CuSrSF (P4/nmm) (carriers: electrons, per-atom: 0.02) was studied in r2SCAN, where its superconducting critical temperature T_c with 0.02 added electrons per atom in r2SCAN equals 0.0 K, its anisotropic T_c at a doping of 0.02 electrons per atom (r2SCAN) equals 0.0 K, its λ (r2SCAN, electron doping of 0.02 e/atom) equals 0.24 and its ω_log (r2SCAN, electron doping of 0.02 e/atom) equals 15.4 meV.